GGA-PBEsol run on MoAs (molybdenum monoarsenide) [P4/nmm, no. 129], in the unit cell of MoSi finished: electron-phonon resistivity at 300 K = 12.1 μΩ·cm
SCAN run on La6SbAs2Te3 [C2/m] (remark: doubtful: it includes the strain energy of another functional's geometry) finished: ΔEf = -1.72 eV/atom
rSCAN run on ScInN2 [R3m] finished: hole conductivity effective mass (directional harmonic mean) = 0.914 m_0
LAK run on Zn₂PtAg [P4/mmm, no. 123] finished: DOS near EF (about ±0.2 eV) = 0.263 states/eV per atom
DFT-LDA run on FrOsF₆ [R3̄m, no. 166] finished: maximum spin magnetic moment on a single atom = 2.118 Bohr magnetons
MACE-MPA-0 (machine-learned potential) run on CsHO [Cmc2₁, no. 36], -3% biaxial strain parallel to (001) finished: energy relative to the unstrained structure = 1.753 meV atom⁻¹, average of the two in-plane principal stresses (tension taken as positive) = -0.485 GPa
OFR2 run on ordered Sn₀.₃₇₅Ge₀.₂₅Si₀.₃₇₅ [P3m1, no. 156], at 2 GPa finished: DOS near EF (about ±0.2 eV) = 0.164 states/eV per atom
r2SCAN meta-GGA run on Rb₂HOBr [P2₁/m, no. 11] (remark: without LO-TO splitting) finished: highest-frequency Γ mode without LO–TO splitting = 3766 cm⁻¹
HSE06 hybrid DFT run on FePdCu₂ [P4mm, no. 99], +2% [100] uniaxial strain finished: V/N = 13.3 Å^3/atom
r2SCAN meta-GGA run on Y₂CuO₂ [I4/mmm, no. 139], in the unit cell of Y₂AuO₂ finished: average nearest-neighbor distance = 2.443 angstrom, mean distance d_avg of the 22 nearest atoms from the Cu site = 3.568 angstrom
MACE-MPA-0 (machine-learned potential) run on InGa₄AlSb₆ [P3m1, no. 156], -1.5% [112̄0] uniaxial strain (remark: without LO-TO splitting) finished: highest-frequency Γ mode without LO–TO splitting = 283 cm⁻¹
DFT-LDA run on AlPOTe3 [P1] (remark: doubtful) finished: average ε∞ = 8.726, orientationally averaged refractive index in the long-wavelength limit = 2.954